With r²SCAN on HSE06 geometries, we obtain for a complex of boron incorporated on the aluminum sublattice and oxygen incorporated on the nitrogen sublattice (B_Al–O_N) in wurtzite aluminium nitride (charge 0, spin 1/2, about Cs symmetry, nucleus: Al with 4 N at 1.88 to 1.93 Å and 1 B at 2.46 Å, 2.46 Å from the atom with the most spin, mean of 2 alike) a ²⁷Al CQ of -2.26 MHz and a net spin within the atom's Voronoi cell of 0.063 electrons.
Calculations on the reaction Al* + 3 F* + 3 CH3COOH(g) → Al vacancy + Al(CH3COO)3(g) + 3 HF(g) at a top Al atom (originally bonded to 3 F and 3 O) on surface-fluorinated α-Al2O3(0001), 10.2 F nm⁻² (in a rebuilt form of the surface, 1.37 nm² cell) with ωB97M-V//r²SCAN+rVV10 (remark: r2SCAN+rVV10 missed its lab check on which materials etch; the surface has many rebuilt forms, and lower ones may exist) yield an overall reaction energy, normalised to the number of atoms removed of 4.23 eV.
With r²SCAN on r²SCAN+rVV10 geometries, we obtain for the reaction Zr-O + CH3OH → Zr-OCH3 + H-O of one molecule with one Zr-O bond in amorphous ZrO2 (at one 2.38 Å bond picked as typical, with the attacked Zr bonded to 6 O, and the leaving O to 4 Zr at angles of 86°, 92° and 92° to the bond) (remark: the same calculation in r2SCAN+rVV10 missed its lab check on reaction energies; a learned potential made the glass; other bonds change too; the search is unsure in glasses with a metal; the molecule splits at another bond first) a net reaction energy E_rxn (reference: molecule in vacuum and empty glass matrix, negative values favorable) of 2.71 eV.
With CCSD(T)//ωB97X-D3(BJ), we obtain for the gas-phase dissociative electron attachment e⁻ + TiCl2(OMe)2 → TiCl(OMe)2 + Cl⁻ (remark: not checked against measurements; some of this molecule's thresholds have a large triples correction) a reaction threshold energy from thermochemistry at 0 K of 0.71 eV.
With harmonic transition-state theory on optB88-vdW//rev-vdW-DF2, we obtain for C2H6* dissociating to C2H5* + H* on Al/Cu-terminated θ-CuAl2(101) (remark: the same calculation in rev-vdW-DF2 missed its lab check on barriers) a log10(kf/s⁻¹) at 200 °C of -4.4, a log10(kf/s⁻¹) at 300 °C of -1.7, a log10(kf/s⁻¹) at 400 °C of 0.2, a log10 of the reverse rate coefficient in s⁻¹ per surface site at 300 °C, for unit coverages of the reacting species of 0.7 and a log10 of the reactive uptake coefficient per gas-surface collision at T = 300 °C of -13.3.
Calculations on Sn(NMe2)4 adsorbed on hydroxylated wurtzite ZnO(0001), with 5.6 bridging OH per nm² (coverage 0.92 per nm², intact) with HSE06-D3//r²SCAN+rVV10 (remark: not checked against measurements; the slab has an unscreened polarization field; a bond of the surface opens) yield an adsorption energy, negative when adsorption is favourable of -2.76 eV.
Calculations on rutile-phase TiO2 doped substitutionally with 1 Ga in place of Ti and interstitially with 1 Li per 16 formula units (lowest arrangement found, stress-free, space group Cm, the ideal rutile cell's axes a ≤ b) with DFT-LDA (remark: not checked against measurements; the rutile cell can't hold a distortion that may lower it) yield a unit-cell edge length a of 4.541 Å, a unit cell parameter b of 4.607 Å, a length of lattice vector c of 2.916 Å, a V_cell/Z of 30.50 Å³ and a maximum deviation of the cell angles from 90° of 0.3 deg.
With r²SCAN+rVV10, we obtain for Mo-site Bi in free-standing 2H-MoSe2 single layer (remark: a lower bound, as the guest's own compounds aren't counted; not checked against measurements) a zero-charge defect formation energy, molybdenum-rich growth conditions, solid Bi as reference phase of 5.17 eV and a zero-charge defect formation energy, selenium-rich growth conditions, solid Bi as reference phase of 3.12 eV.
With optB88-vdW//rev-vdW-DF2, we obtain for the reaction SiH2I2* → SiHI2* + H* on Si-terminated C54-TiSi2(111) precovered with 3.9 (Cp) per nm² (1.82 nm² cell) (remark: the same calculation in rev-vdW-DF2 missed its lab check on clean surfaces' barriers; an adsorbed state may be short-lived; it may split as it lands; the layer has a lower arrangement that the search missed; the layer rearranges into a higher form than its reference, and a lower one may exist; only an estimate, as no saddle converged) a forward activation barrier from the adsorbed reactant of 1.37 eV.
With TASK, we obtain for an O vacancy with added 2 H near the interface of amorphous Al2O3 on amorphous SiO2 (0.5 Å into the amorphous SiO2 from interface 1) (remark: one site in one model; shallow levels aren't counted; the passivant doesn't stay bonded at the defect; includes a wider rearrangement of the stack) an equilibrium charge state for EF = E_VBM of a-Al2O3 of 4 e and a thermodynamically stable charge state for EF at the a-Al2O3 CBM of -2 e.
Calculations on a complex of nitrogen incorporated on the oxygen sublattice and silicon incorporated on the gallium sublattice (N_O–Si_Ga) in monoclinic gallia (charge 0, at a 4-fold site of O and a 4-fold site of Ga, Cs symmetry, local vibrational mode: the 2nd highest of 4) with r²SCAN (remark: its lab check passed, but had no case like this; may lie within the host's longitudinal optical band) yield a harmonic vibrational wavenumber of 841 cm⁻¹ and a harmonic LVM frequency ω with ³⁰Si instead of ²⁸Si as the defect Si atom of 831 cm⁻¹.
Calculations on an O atom (bonded to 3 In and 1 Ga; 3.29 Å from the defect) at an O vacancy with one H 2.2 Å away (charge -1; as H on metal; the missing O was bonded to 4 In; the metals nearest to the vacant site are In at 1.8 Å, In at 2.0 Å, In at 2.4 Å, In at 2.6 Å and In at 3.7 Å) in amorphous 3:1:1 indium-gallium-zinc oxide with r²SCAN (remark: not checked against measurements; a learned potential made the glass; it may ionize in a larger cell; metals trap two of the electrons, and in HSE06 such forms are almost never as stable as charge +1; without the cell's charged background, about 0.2 eV higher per unit of positive charge; with the core hole its sign may differ) yield an initial-state O 1s core-level binding energy shift relative to the O average in the defect-free film of -0.17 eV and an initial-state oxygen 1s core-electron binding energy minus that of the same atom without the defect of -0.23 eV.